r2SCAN meta-GGA run on Tm2Cu2In (space group P4/mbm), (110) surface, ending in Tm over 2 In finished: E_vac − E_F = 3.68 eV
HSE06 hybrid DFT run on cubic Bi3Al5O12 (bismuth aluminum oxide) (space group Ia-3d), interstitial hydrogen finished: (+/-) CTL above the VBM = 2.94 eV, (+/-) CTL below the CBM = 1.42 eV